Computed values

2×1-reconstructed clean Si(001) surface at −3.0% biaxial in-plane strain, reaction SiHCl3(g) → SiHCl2* + Cl* (dissociative adsorption; the two halves go to the two atoms of one dimer) at whichever two nearby dimer atoms give the lowest path (bare Si and bare Si), 2.22 nm² cell by transition-state theory on RPBE//r2SCAN+rVV10 (remark: r2SCAN+rVV10 missed its lab check on barriers) -> log₁₀ of the rate of crossing the barrier from the gas, per free site, in s⁻¹, at p = 1 Torr and T = 400 °C -3.0, log₁₀ of the rate of crossing the barrier from the gas, per free site, in s⁻¹, at p = 1 Torr and T = 600 °C -2.0, log₁₀ of the rate of crossing the barrier from the gas, per free site, in s⁻¹, at p = 1 Torr and T = 800 °C -1.3, log₁₀ of the rate of crossing the barrier from the gas, per free site, in s⁻¹, at p = 1 Torr and T = 1000 °C -0.9